Calculations on C₁₂H₁₂N₂Te₂ [P1̄] (under 4 GPa pressure) with r²SCAN+D3(BJ) yield a lattice constant a of 6.364 Å, a lattice constant b of 6.899 Å, a lattice constant c of 7.263 Å, a density of 2.786 g/cm³, a mean distance to the nearest neighbour of 1.213 Å and a shortest distance from N to its first shell of neighbours of 1.333 Å.